the (0001) A-lanthanum sesquioxide surface was studied in r2SCAN+rVV10, where its specific surface energy equals 0.97 J m⁻². Within r2SCAN+rVV10, harmonic, MgBe₂Te₂Se [P3m1, trigonal] is found to have an upper bound over lower bound of the lowest forbidden phonon frequency range (DFT-r2SCAN, 1 if there is none) of 1.57 and a vibrational zero-point energy at the r²SCAN level of 46.5 meV per atom. Within DFT-r2SCAN, Mo₂₀FeSi₄₂ [Immm, orthorhombic] is found to have a formation enthalpy of -0.45 eV/atom. Within DFT-r2SCAN, Sc16Ge11I [P-4] is found to have a calculated electronic band gap of 0.00 eV. TiGe₂O₆ [Pnnm, orthorhombic] was studied in DFT-HSE06, where its calculated smallest direct gap equals 3.05 eV and its calculated energy gap including spin-orbit interaction equals 3.05 eV. Within DFT-r2SCAN, Li₃InN₂ [Ibam, orthorhombic] is found to have a calculated electronic band gap of 1.40 eV. CaMg7Si8As16 [P1] was studied in DFT-r2SCAN, where its formation enthalpy equals -0.44 eV/atom. Within DFT-r2SCAN, Y4ZrSi3 [I4/mcm] is found to have a modulus of elasticity in shear of 47 GPa and a tensile modulus of 118 GPa. Within DFT-r2SCAN, SrIr2 [Fd-3m] is found to have a density ρ of 13.75 g/cm³, an energy relative to the most stable decomposition products of 52 meV per atom, a cohesive energy of the solid of 5.66 eV/atom and a density of states at the Fermi level of 0.62 per eV per atom. Within DFT-r2SCAN, SiPCl [P6₃, hexagonal] is found to have a formation enthalpy of -0.68 eV/atom. Within DFT-r2SCAN, the (001) LaTiS₃ surface [Pnma, orthorhombic] is found to have a r2SCAN energy change on adsorption of NH₃ without dissociation of -0.93 eV. Within DFT-r2SCAN, a neutral N vacancy in Hf₁₅TiO₉N₁₅ [R3, rhombohedral] is found to have a vacancy-induced change in total magnetic moment of 0.93 Bohr magnetons.